Computed values

Within DFT (r2SCAN), monoclinic Ca2Sn3O8 (calcium tin oxide) (C2/m) is found to have a bulk modulus of 122 GPa.

CaCu5-type ThNi5 was studied in DFT (r2SCAN), where its bulk modulus equals 173 GPa.

Li11Ga4C24 (P-3m1) was studied in DFT (r2SCAN), where its bulk modulus equals 105 GPa.

monoclinic LaTaO4 was studied in DFT (r2SCAN), where its bulk modulus equals 140 GPa.

monoclinic LiAl3SiB2O10 (P2_1) was studied in DFT (r2SCAN), where its bulk modulus equals 228 GPa.

Zr2MoCN (P4/nmm) was studied in DFT (r2SCAN), where its bulk modulus equals 247 GPa.

Within DFT (r2SCAN), rhombohedral RbHf3N4 (rubidium hafnium nitride) (R-3m) is found to have a bulk modulus of 162 GPa.

tetragonal ScTiN2 (scandium titanium nitride) (P4/nmm) was studied in DFT (r2SCAN), where its bulk modulus equals 248 GPa.

Within DFT (r2SCAN), orthorhombic HfIrSi (hafnium iridium silicide) (Pnma) is found to have a bulk modulus of 228 GPa.

Within DFT (r2SCAN), hexagonal ZnWN2 (zinc tungsten nitride) (P6_3/mmc) is found to have a bulk modulus of 289 GPa.

tetragonal Lu2Al2S2F7 (I4/mmm) was studied in DFT (r2SCAN), where its bulk modulus equals 104 GPa.

Within DFT (r2SCAN), orthorhombic intermetallic TaW3 (Cmcm) is found to have a bulk modulus of 289 GPa.

monoclinic Cu2HgSiSe2S2 (C2) was studied in r2SCAN+rVV10, where its bulk modulus equals 77 GPa.

BaYHO2 (Imma) was studied in DFT (r2SCAN), where its bulk modulus equals 83 GPa.

Within DFT (r2SCAN), trigonal CoNiGaSnGe (P3m1) is found to have a bulk modulus of 133 GPa.

tetragonal ZrSn3O8 (zirconium tin oxide) (P-42_1m) was studied in DFT (r2SCAN), where its bulk modulus equals 208 GPa.